* Bi(SO4)F (C2/m): r²SCAN G 17 GPa, modulus of elasticity in tension 47 GPa
* MgSnP2 (I-42d): r²SCAN relative energy of the α-NaFeO2-type phase 190 meV/atom